At the RPBE//rev-vdW-DF2 level, the surface reaction Rh(CH2CHCH2)(CO)2_ads → Rh(CH2CHCH)(CO)2_ads + H_ads on Rh(211) with 7.5 × 10¹⁴ cm⁻² of preadsorbed O (supercell area of 1.07 nm²) (remark: the layer rearranges into a higher form than its reference, and a lower one may exist; it binds differently on the clean surface) shows a TS energy shift, covered minus clean surface, gas-referenced of 2.31 eV.